Simulation summary

AM05 gives Ag$_{2}$KCsO$_{2}$ (space group Immm) (remark: doubtful: it includes the strain energy of another functional's geometry) an enthalpy of mixing ΔH$_{mix}$ from the I4/mmm end members CsAgO and KAgO of 16.69 meV per atom.